compound; symmetry; case; functional; remark; surface energy [J/m²]
(010)-oriented monoclinic Zr2CoSi2 surface; C2/m, #12; film thickness 7.7 Å; r2SCAN; -; 2.54
(010)-oriented monoclinic Be2Zn3SSe4 surface; Cm, #8; film thickness 5.7 Å; HSE06; -; 0.41
(11-20)-oriented NiAs-type ScTe surface; P6_3/mmc, #194; film thickness 18.2 Å; HSE06; doubtful: it includes the strain energy of another functional's geometry; 0.72
(0001)-oriented rhombohedral Mg3V2O8 surface; R-3m, #166; film thickness 9.1 Å; HSE06; -; 1.63
(100)-oriented tetragonal ordered CdSn0.5Si0.5As2 surface; I-4, #82; film thickness 12.0 Å; PBEsol; -; 0.67
(11-20)-oriented trigonal CoCu3In6 surface; P3m1, #156; film thickness 8.9 Å; MACE-MPA-0 (machine-learned potential); -; 0.60
(100)-oriented orthorhombic Cs2SnBrI3 surface; Immm, #71; film thickness 14.4 Å; LDA; doubtful: it includes the strain energy of another functional's geometry; 0.10
Cd5SSeTe3; R3m; (11-20) surface, 6.7 Å film; PET-OMat-S (machine-learned potential); -; 0.21
(110)-oriented chalcopyrite CuGaTe2 surface; -; film thickness 6.4 Å; r2SCAN; doubtful: it includes the strain energy of another functional's geometry; 0.36
(001)-oriented orthorhombic ScAgSe2 surface; P2_12_12_1, #19; film thickness 6.5 Å; HSE12s; doubtful: it includes the strain energy of another functional's geometry; 0.38
(110)-oriented monoclinic BaPdIn surface; C2/m, #12; film thickness 8.8 Å; HSE06; doubtful: it includes the strain energy of another functional's geometry; 0.78
Ga2NP; Cm; (010) surface, 5.3 Å film; PBEsol; -; 0.85
(100)-oriented monoclinic K2MgGeS4 surface; C2, #5; film thickness 10.6 Å; HISS+SOC; doubtful: it includes the strain energy of another functional's geometry; 0.33
(110)-oriented cubic CoV surface; Pm-3m, #221; film thickness 12.1 Å; r2SCAN; doubtful; 2.80
(110)-oriented orthorhombic SnGe2Se2Te surface; Cmc2_1, #36; film thickness 11.4 Å; HSE06; -; 0.04
(001)-oriented orthorhombic V11Ru surface; Immm, #71; film thickness 18.7 Å; HSE06; doubtful: it includes the strain energy of another functional's geometry; 2.88